DFT results

We ran r²SCAN+SOC on the (10-10) surface of La3Rh2PtSn3 (P-62m) (19.4 Å film) and found that its electronic DOS in a window of about ±0.2 eV centered on the Fermi energy is 0.556 states/eV per atom.
When a Nb5S2(110) slab (I4/mmm) (7.1-Å-thick slab) is calculated with r²SCAN+rVV10, the electronic DOS in a window of about ±0.2 eV centered on the Fermi energy is 0.974 states/eV per atom.